Simulation summary

At the DFT (r2SCAN) level, MnCo3 (space group I4/mmm) shows a colour CIELAB (L*) of 81, a colour CIELAB (a*) of 2, a colour CIELAB (b*) of 2 and a colour CIELAB (C*) of 3.
According to r2SCAN+rVV10, Ba8Pd3Pt (space group R-3m) has a colour CIELAB (L*) of 73, a colour CIELAB (a*) of -5, a colour CIELAB (b*) of 14 and a colour CIELAB (C*) of 15.
According to DFT (r2SCAN), Nb2RuZn3 (space group P63/mmc) has a colour CIELAB (L*) of 81, a colour CIELAB (a*) of 1, a colour CIELAB (b*) of -1 and a colour CIELAB (C*) of 1.
According to DFT (r2SCAN), Hf2PdAl (space group P4/nmm) has a colour CIELAB (L*) of 77, a colour CIELAB (a*) of -2, a colour CIELAB (b*) of 9 and a colour CIELAB (C*) of 9.
According to DFT (r2SCAN), YRhPt2Si2 (space group P-3m1) has a colour CIELAB (L*) of 79, a colour CIELAB (a*) of 3, a colour CIELAB (b*) of 10 and a colour CIELAB (C*) of 10.
According to r2SCAN+rVV10, AgTe5 (space group Cm) has a colour CIELAB (L*) of 77, a colour CIELAB (a*) of -1, a colour CIELAB (b*) of -3 and a colour CIELAB (C*) of 3.
At the DFT (r2SCAN) level, V2GaC MAX phase shows a colour CIELAB (L*) of 76, a colour CIELAB (a*) of -2, a colour CIELAB (b*) of -1 and a colour CIELAB (C*) of 2.
At the DFT (r2SCAN) level, Ca4Au (space group Fdd2) shows a colour CIELAB (L*) of 88, a colour CIELAB (a*) of 2, a colour CIELAB (b*) of 4 and a colour CIELAB (C*) of 4.
According to DFT (r2SCAN), BaSrZn (space group I4mm) has a colour CIELAB (L*) of 83, a colour CIELAB (a*) of -1, a colour CIELAB (b*) of 14 and a colour CIELAB (C*) of 14.
According to DFT (r2SCAN), Hf3Au4Ge2 (space group P-62m) has a colour CIELAB (L*) of 74, a colour CIELAB (a*) of 0.00, a colour CIELAB (b*) of -5 and a colour CIELAB (C*) of 5.
According to DFT (r2SCAN), Ca2AgSi3 (space group Fmmm) has a colour CIELAB (L*) of 71, a colour CIELAB (a*) of -1, a colour CIELAB (b*) of -4 and a colour CIELAB (C*) of 4.
At the DFT (r2SCAN) level, TaNbMo4 (space group Cmmm) shows a colour CIELAB (L*) of 80, a colour CIELAB (a*) of 2, a colour CIELAB (b*) of -3 and a colour CIELAB (C*) of 4.
At the DFT (r2SCAN) level, TaCoPd (space group Cmcm) shows a colour CIELAB (L*) of 78, a colour CIELAB (a*) of 1, a colour CIELAB (b*) of 0.00 and a colour CIELAB (C*) of 1.
According to DFT (r2SCAN), La3Pt2ZnIn3 (space group P-62m) has a colour CIELAB (L*) of 79, a colour CIELAB (a*) of 1, a colour CIELAB (b*) of 7 and a colour CIELAB (C*) of 7.
At the DFT (r2SCAN) level, Zr3BS2 (space group C2/m) shows a colour CIELAB (L*) of 69, a colour CIELAB (a*) of 1, a colour CIELAB (b*) of 1 and a colour CIELAB (C*) of 1.
At the DFT (r2SCAN) level, Sc6Ir5Ge (space group Immm) shows a colour CIELAB (L*) of 75, a colour CIELAB (a*) of 8, a colour CIELAB (b*) of 19 and a colour CIELAB (C*) of 20.